{"formula": "tetragonal (P42/nmc) ZrO₂ co-doped with Y on 12.5% and Si on 6.25% of the cation sites, with compensating vacancies on 3.12% of the O sites", "case": "zero stress, one Zr₂₆Y₄Si₂O₆₂ special quasirandom structure (SQS)", "xc": "HSE06 on r2SCAN+rVV10 geometries", "remark": "the same calculation in r2SCAN+rVV10 missed its lab check", "energy relative to the polar orthorhombic Pca2_1 phase [meV per formula unit]": -72.0}
{"formula": "rutile-structured TiO₂ with 1 aluminum substituted for titanium and 1 interstitially incorporated hydrogen per 16 formula units", "case": "energetically most favorable arrangement found, stress-free (P1), referred to the ideal rutile cell with a ≤ b", "xc": "LDA", "remark": "the same calculation in PBEsol on the r2SCAN+rVV10 structure missed its lab check; the rutile cell can't hold a distortion that may lower it", "aa component of the electronic dielectric tensor": 6.83, "ε_∞ along b": 6.93, "clamped-ion dielectric constant in the c direction": 8.17}
{"formula": "rutile TiO₂ supercell (16 formula units) containing 1 oxygen vacancy and 2 Dy substituting for Ti", "case": "energetically most favorable arrangement found, stress-free (P1), referred to the ideal rutile cell with a ≤ b", "xc": "PBEsol", "remark": "the same calculation in PBEsol on the r2SCAN+rVV10 structure missed its lab check; the rutile cell is partly reconstructed; the rutile cell can't hold a distortion that may lower it", "aa component of the electronic dielectric tensor": 6.21, "ε_∞ along b": 6.12, "clamped-ion dielectric constant in the c direction": 7.07}
{"formula": "an isolated pair of neutral K and Pb atoms", "case": "lowest electronic state found, classical scattering by the repulsive part of the potential, K striking Pb at rest, by laboratory energy", "xc": "scalar-relativistic r2SCAN", "remark": "not checked against measurements", "nuclear stopping cross section per target atom at a projectile energy of 119 eV [eV Å²]": 160, "nuclear stopping cross section per target atom at a projectile energy of 357 eV [eV Å²]": 286, "nuclear stopping cross section per target atom at a projectile energy of 1189 eV [eV Å²]": 507, "nuclear stopping cross section per target atom at a projectile energy of 3566 eV [eV Å²]": 783}
{"formula": "α-cristobalite SiO₂(101) surface with 4.9 single silanol groups per nm²", "case": "band of the bend of OH bonded to Si (mixed with the motion of the slab's own bonds; the lower in wavenumber of 2 such; one mode per cell) at the reacting site before the step O-SiH2I* + H2O → O-SiH2(OH)* + HI (earlier: SiH2I2 binds at O-H and loses I as HI), cell area 1.6 nm²", "xc": "r2SCAN+rVV10", "remark": "such values missed their lab check in r2SCAN+rVV10; less sure, as it couples to atoms that were held", "vibrational frequency in the harmonic approximation [cm-1]": 839}
{"formula": "amorphous indium gallium zinc oxide with an atomic ratio of In:Ga:Zn = 5:1:3", "case": "O atom (bonded to 3 In and 1 Zn; 2.88 Å from the defect) at interstitial H (charge +1; as a hydroxyl; nearest metals In at 2.5 Å, In at 2.6 Å, In at 2.7 Å, In at 2.7 Å and In at 3.0 Å)", "xc": "r2SCAN", "remark": "such values missed their lab check; a learned potential made the glass", "¹⁷O quadrupole coupling constant (C_Q) [MHz]": -2.55, "quadrupole asymmetry parameter η": 0.36}
{"formula": "single Ru adatom on monolayer h-BN", "xc": "rev-vdW-DF2", "remark": "the same calculation in r2SCAN+rVV10 missed its lab check on barriers", "hopping diffusion barrier E_hop along the lowest-barrier direction [eV]": 0.347}
{"formula": "amorphous In-Ga-Zn oxide (In:Ga:Zn = 2:1:1)", "case": "Ga atom (bonded to 4 O; 3.83 Å from the defect) at an O vacancy holding one H (charge -1; as H on metal; the missing O was bonded to 4 In; nearest metals In at 1.9 Å, In at 2.4 Å, In at 2.7 Å, In at 2.9 Å and In at 3.5 Å)", "xc": "r2SCAN", "remark": "such values missed their lab check; a learned potential made the glass; it may ionize in a larger cell; metals trap two of the electrons, and in HSE06 such forms are almost never as stable as charge +1", "C_Q (e²qQ/h) of ⁷¹Ga [MHz]": 20.3, "quadrupole asymmetry parameter η": 0.51}
{"formula": "reaction CNH* → NH* + C* on Si-terminated ZrSi2(021) (axes c < a < b)", "xc": "rev-vdW-DF2", "remark": "this method missed its lab check", "intrinsic activation energy of the surface step, from the adsorbed reactant [eV]": 0.85}
{"formula": "the reaction SiHI* → SiH* + I* on Co/Si-terminated CoSi(100)", "xc": "harmonic transition-state theory on rev-vdW-DF2", "remark": "this method missed its lab check on barriers", "log10 of the backward rate constant in site⁻¹ s⁻¹ at 300 °C and unit coverages": 11.5}
{"formula": "Ni3Sn", "sg": "Pmmn", "case": "r2SCAN structure, axes a < c < b", "xc": "PBEsol", "(ρ₀λ)_a, constant mean free path [×10⁻¹⁶ Ω m²]": 8.68, "ρ₀λ product along b (constant mean free path approximation) [×10⁻¹⁶ Ω m²]": 12.8, "resistivity–mean free path product for transport along c, constant-λ approximation [×10⁻¹⁶ Ω m²]": 9.64, "ratio λ/⟨σ⟩ of mean free path to direction-averaged conductivity (constant λ) [×10⁻¹⁶ Ω m²]": 10.1}
{"formula": "gaseous Ta(OMe)2⁺", "case": "triplet, cation of: dimethoxotantalum", "xc": "PBE0-D3(BJ)//ωB97X-D3(BJ)", "remark": "the singlet is spin-contaminated, so the true gap may differ much; a ground state's spin is unsure", "triplet-to-singlet electronic energy change [eV]": 0.04}
{"formula": "the aqueous oxidation of the Si-Si bond of SiH2(OH)-Si(SiH3)(GeH3)2 (a cluster model of SiGe) by H2O2", "case": "3 further explicit waters, etchant at 1 mol/L, multistep oxidation", "xc": "ωB97M-V/SMD//B3LYP-D4", "remark": "this method missed its lab check", "gas-phase electronic contribution to ΔG‡ at 25 °C [kJ/mol]": -36.0, "solvation part of ΔG_act (continuum model, T = 25 °C) [kJ/mol]": 66.6, "zero-point vibrational energy (ZPVE) contribution to the Gibbs energy of activation at 25 °C [kJ/mol]": 2.6, "thermal enthalpy contribution to the Gibbs free energy of activation at 25 °C [kJ/mol]": -1.7, "contribution of the entropy of activation to ΔG‡ at 25 °C (−TΔS‡) [kJ/mol]": 58.1}
{"formula": "clean Cu(111)", "case": "reaction Si(nPr)(OMe)3 → Si(nPr)(OMe)2* + OMe* (Si(nPr)(OMe)3 = trimethoxy(propyl)silane), A = 1.48 nm², P = 10 Pa", "xc": "transition-state theory on r2SCAN+rVV10", "remark": "this method missed its lab check on sticking probabilities; the product can fall back, so it assumes a further step that takes 1 s", "log10 of the net turnover frequency in s⁻¹ at 150 °C, neglecting competing reactions": -9.2, "log10 of the net turnover frequency in s⁻¹ at 250 °C, neglecting competing reactions": -10.1, "log10 of the net turnover frequency in s⁻¹ at 350 °C, neglecting competing reactions": -10.9, "log10 of the net turnover frequency in s⁻¹ at 450 °C, neglecting competing reactions": -11.5}
{"formula": "tetragonal (P42/nmc) phase of ZrO₂ doped with In on 6.25% of cation sites, with 1.56% of the O sites vacant for charge compensation", "case": "in-plane lattice fixed to the polar phase's (001) plane at 0% biaxial strain, most stable orientation of this phase, one Zr₃₀In₂O₆₃ special quasirandom structure", "xc": "HSE06 on r2SCAN+rVV10 geometries", "remark": "not checked against measurements", "calculated VBM–CBM gap (counting any defect levels) [eV]": 5.2}
{"formula": "clean NiSi(010) slab (Miller indices referred to the Pnma cell with b shortest)", "case": "surface Si atom (bonded to 4 Ni and Si, and to Cl and Hf of the adsorbate; 0.1 Å below the adsorbate-free surface's top heavy atom) beside intact adsorbed HfCl4, at a coverage of 0.89/nm²", "xc": "RPBE ΔSCF on r2SCAN+rVV10 geometries", "remark": "its lab check passed, but had no case like this; the thin slab distorts; the surface is metastable, as it has a lower form", "Si 2p3/2 binding energy (referenced to the Fermi level, calibrated to one measured line) [eV]": 100.27, "ΔE_B(Si 2p3/2) relative to the substrate line [eV]": 0.59}